PBEsol+DMFT predicts that cubic MgMoF6 [Fm-3m, cubic] has a largest persistent d-electron local moment in the paramagnet of 1.867 Bohr magnetons and a largest unscreened (instantaneous) d-shell local moment of 2.087 Bohr magnetons. PBEsol predicts that tetragonal MnCoSi [I4mm, tetragonal] (keeping the MnCoGe lattice) has an electronic density of states near the Fermi level (within about 0.2 eV) of 0.757 states/eV per atom, a Fermi velocity averaged over the Fermi surface of 2.708 10⁵ m/s, a spin polarization around the Fermi energy of -6.46 %, a Voigt–Reuss–Hill shear modulus of 66.12 GPa, an E_VRH of 168.9 GPa and an elastic stiffness c11 of 184.9 GPa.